DFT results

TiN (100), bare, reaction Ru(EtCp)2 → C14H17Ru* + H* (by C-H scission, on the surface's metal atoms; Ru(EtCp)2 = bis(ethylcyclopentadienyl)ruthenium) at a full inhibitor layer of butanal (bound by butanal → C4H7O* + ½ H2; 5.6 per nm²), less one molecule per cell,, cell footprint 1.78 nm², gas pressure set to 10 Pa; transition-state theory on optB88-vdW//r2SCAN+rVV10 (remark: not checked against measurements; a higher saddle may lie on the way; an unconfirmed saddle; with estimated vibrations); activation energy for reaction out of the adsorbed state from the Arrhenius equation at 250 °C: 2.09 eV; lg(k/s⁻¹) for the reaction starting from the adsorbed state, 250 °C: -6.6; log10 of the reactive sticking probability at 250 °C: -18.2
a-Al2O3 slab with 7.2 surface OH per nm², reaction [C6H13S]* + Mo(CO)6 → [C6H13S]Mo(CO)5* + CO at a full inhibitor layer of hexanethiol (bound by HexSH + OH* → C6H13S* + H2O; 4.5 per nm²), less one molecule per cell,, cell footprint 1.11 nm², gas pressure set to 10 Pa; transition-state theory on optB88-vdW//r2SCAN+rVV10 (remark: not checked against measurements; one patch of a glass that a learned potential made; the slab has a lower form; with estimated vibrations); activation energy for reaction out of the adsorbed state from the Arrhenius equation at 250 °C: 2.39 eV; lg(k/s⁻¹) for the reaction starting from the adsorbed state, 250 °C: -10.8; log10 of the reverse rate constant in s⁻¹ at 250 °C: 4.9; log10 of the reactive sticking probability at 250 °C: -21.3